Calculations on monoclinic GeHfSiN4 (P21/m) with PBE (remark: doubtful) yield a harmonic average of the effective mass of holes over crystal directions of 1.678 mₑ.

With PBE, we obtain for orthorhombic ordered Ga0.5Al0.5Sb0.5As0.5 (I212121) a harmonic average of the effective mass of holes over crystal directions of 0.107 mₑ, an isotropic shear modulus μ (Hill approximation) of 33.93 GPa, an E_Hill of 84.35 GPa, a max. Γ phonon freq. (computed cell) of 338.2 cm⁻¹ and an E_mix (ref. GaAlAs2 and GaAlSb2, both P-4m2) of 15.95 meV/atom.

With non-SCC DFTB+LJ (tight binding), we obtain for rhombohedral boron nitride a harmonic average of the effective mass of holes over crystal directions of 0.974 mₑ.

Calculations on trigonal NiPt3O8 (P-3m1) with PBE yield a harmonic average of the effective mass of holes over crystal directions of 2.509 mₑ.

With r²SCAN, we obtain for rhombohedral ordered In0.8Al0.2P (R3m) a harmonic average of the effective mass of holes over crystal directions of 0.209 mₑ.

With PBEsol, we obtain for monoclinic ordered In0.4Ga0.2Al0.4As (Cm) a harmonic average of the effective mass of holes over crystal directions of 0.100 mₑ, an isotropic shear modulus μ (Hill approximation) of 34.15 GPa and an E_Hill of 87.08 GPa.

Calculations on triclinic ordered Si0.5Ge1.5N2O (P1) with PBE (remark: doubtful) yield a harmonic average of the effective mass of holes over crystal directions of 2.515 mₑ.

With PBE, we obtain for tetragonal ordered HfSn0.25Ge0.25Si0.5O4 (P-4m2) a harmonic average of the effective mass of holes over crystal directions of 2.774 mₑ.

With PBEsol, we obtain for monoclinic InGaAl4N6 (Cm) a harmonic average of the effective mass of holes over crystal directions of 0.747 mₑ and an E_mix (ref. GaAl2N3 and InAl2N3, both Cm) of 0.679 meV/atom.

With BLYP, we obtain for WMoTe4 (Cm) a harmonic average of the effective mass of holes over crystal directions of 1.442 mₑ.

With r²SCAN, we obtain for monoclinic Ti4N4SO (Cm) (remark: doubtful) a harmonic average of the effective mass of holes over crystal directions of 3.468 mₑ.

Calculations on trigonal HgZn2Te3 (P3m1) with LDA (remark: doubtful: the gap is so narrow that the bands may be inverted) yield a harmonic average of the effective mass of holes over crystal directions of 0.081 mₑ.

Calculations on an isolated sheet of monoclinic HfSn4S10 (C2/m) (1 layer) with optB88-vdW (remark: doubtful: the k-mesh, or the interpolation on it, may be too coarse) yield a harmonic average of the effective mass of holes over crystal directions of 0.376 mₑ.

Calculations on rhombohedral GaTe (gallium telluride) (R3m) with r2SCAN+D3(BJ) yield a harmonic average of the effective mass of holes over crystal directions of 0.237 mₑ. In the lab, GaTe (monoclinic, C2/m) shows a hole mass of 1.34 m_e.

Calculations on rhombohedral Bi2Se3 (R-3m) with PBEsol+D3(BJ) yield a harmonic average of the effective mass of holes over crystal directions of 0.225 mₑ. In the lab, Bi2Se3 (R-3m) shows a hole mass of 0.12 m_e.

With PBEsol, we obtain for monoclinic ordered YAl1.5In0.5N3 (C2/m) a harmonic average of the effective mass of holes over crystal directions of 0.483 mₑ.

With PBE, we obtain for trigonal MgCd2Zn3S3Se3 (P31m) a harmonic average of the effective mass of holes over crystal directions of 0.366 mₑ, an isotropic shear modulus μ (Hill approximation) of 20.84 GPa, an E_Hill of 55.25 GPa, a max. Γ phonon freq. (computed cell) of 335.9 cm⁻¹ and an E_mix (ref. MgZnSSe and CdZnSSe, both P3m1) of -1.065 meV/atom.

With optB88-vdW, we obtain for Cd3F2Br2Cl2 (Fmmm) (remark: doubtful) a harmonic average of the effective mass of holes over crystal directions of 2.657 mₑ.

With GLLB-SC, we obtain for monoclinic ordered Mg0.25Cd0.75S0.5Se0.5 (Cm) a harmonic average of the effective mass of holes over crystal directions of 0.385 mₑ.

With PBE+D3(BJ), we obtain for an isolated sheet of rhombohedral MoSeTe (R3m) (1 layer) a harmonic average of the effective mass of holes over crystal directions of 0.872 mₑ.

With optB88-vdW, we obtain for SnBiSbTe4 (R3m) (remark: doubtful: the gap is so narrow that the bands may be inverted) a harmonic average of the effective mass of holes over crystal directions of 0.070 mₑ.

Calculations on tetragonal Cd3F2Br4 (I4/mmm) with LDA (remark: doubtful) yield a harmonic average of the effective mass of holes over crystal directions of 1.227 mₑ.

With BLYP, we obtain for rhombohedral CuAlHf2O6 (R3) (remark: doubtful) a harmonic average of the effective mass of holes over crystal directions of 4.913 mₑ.

Calculations on monoclinic ordered AlP0.4As0.6 (Cm) with revPBE+D3(BJ) yield a harmonic average of the effective mass of holes over crystal directions of 0.295 mₑ.